DFT results

crystal  functional  G_iso [GPa]  isotropic Young's modulus [GPa]  isotropic Poisson's ratio  C11 [GPa]  C12 [GPa]  C13 [GPa]  measured
cubic Laves phase MgCu2  SCAN  44.0  116  0.316  150  82.7  82.7  shear modulus = 36 GPa (Voigt average from measured stiffnesses), C11 = 125 GPa, C12 = 71.7 GPa